{"compound": "SiC", "space_group": "F-43m", "system": "recoiling C atom, bonded to 4 Si, 184-atom cell at 0 K, kicked along [-0.08 -1 -0.75], 33° from pointing at a bonded neighbour, on a line that passes 0.5 Å from the C atom 3.0 Å ahead", "method": "r²SCAN molecular dynamics", "remark": "not checked against measurements; the damage lies in a narrow window, as a stronger kick left none; from the kinematics of one head-on collision with a free atom", "kinematic threshold energy Eth of incident Xe ions for any lasting lattice damage [eV]": 92.5, "minimum electron kinetic energy to reach the recoil threshold for any residual lattice damage [keV]": 137}
{"compound": "SiGe", "space_group": "F-43m", "system": "recoiling Ge atom, bonded to 4 Si, 144-atom cell at 0 K, kicked along [0.75 0.4 1], 54° from pointing at a bonded neighbour, on a line that passes 1.3 Å from the Ge atom 3.7 Å ahead", "method": "r²SCAN molecular dynamics", "remark": "not checked against measurements; may depend on the cell's size, as an interstitial ended nearer an image of its vacancy; from the kinematics of one head-on collision with a free atom", "kinematic threshold energy Eth of incident Xe ions for any lasting lattice damage [eV]": 25.8, "minimum electron kinetic energy to reach the recoil threshold for any residual lattice damage [keV]": 520}